Calculated properties

rev-vdW-DF2//r²SCAN+rVV10 run on amorphous SiO2 with 4.1 OH per nm², etch step (*O)SiF3 + HF(g) + NH3(g) → *OH + NH3(g) + SiF4(g) (HF breaking the last Si-O back bond, with NH3 as the proton's relay; once the site has reacted with 2 HF), at a site where one Si atom starts bonded to F at 1.57, F at 1.57, F at 1.57, O at 1.59 Å, 1.45 nm² cell (remark: r2SCAN+rVV10 missed its lab check on barriers; a higher saddle may lie on the way; a lower path may exist; one patch of a glass that a learned potential made; one site of one small amorphous model; the saddle covers only a later part of the step; the saddle covers only part of the step; the saddle may be that of another motion; the surface is metastable, as it has a lower form) finished: Ea,rev (from the adsorbed products) = 0.14 eV